Computed values

With B2GP-PLYP-D3(BJ)//ωB97X-D3(BJ), we obtain for the gas-phase ion-pair formation e⁻ + 1-C4H8 → CH3CHCHCH2⁺ + H⁻ + e⁻ (parent molecule: 1-butene) (remark: not checked against measurements) a minimum energy thermochemically required for the reaction at 0 K of 10.27 eV.